Computed values

| Formula | Case | Functional | Remark | Result |
|---|---|---|---|---|
| a free-standing (210) film of 8 cation layers cut from antipolar orthorhombic (Pbca) ZrO2 | indexed on a 10.1 × 5.3 × 5.1 Å cell, with 6 H2O taken up on each face per 74 Å² cell | LDA on r²SCAN+rVV10 geometries | not checked against measurements | energy relative to the bulk monoclinic (P21/c) phase and free H2O at 0 K -171.8 meV per cation; energy of the crystal that it was cut from relative to the bulk monoclinic (P21/c) phase 26.4 meV per cation |
| free-standing slab model of the (100) surface of polar orthorhombic Pmn2_1 HfO2 containing 8 cation layers | indices for (a, b, c) = (3.4, 5.1, 3.8) Å, 2 H2O(ads) per 39 Å² on each side | LDA on r²SCAN+rVV10 geometries | not checked against measurements | energy relative to the bulk monoclinic (P21/c) phase and free H2O at 0 K 173.4 meV per cation; energy of the crystal that it was cut from relative to the bulk monoclinic (P21/c) phase 101.0 meV per cation |
| free-standing Hf0.5Zr0.5O2 slab (parent phase: polar orthorhombic Pca21, orientation: (010), cation layers: 2) | c as the polar axis, Hf layers alternating with Zr layers, each surface carrying 2 adsorbed H2O per 27 Å² | one-shot HSE06 on r²SCAN+rVV10 orbitals and geometries | not checked against measurements | energy relative to the bulk monoclinic (P21/c) phase and free H2O at 0 K 22.8 meV per cation |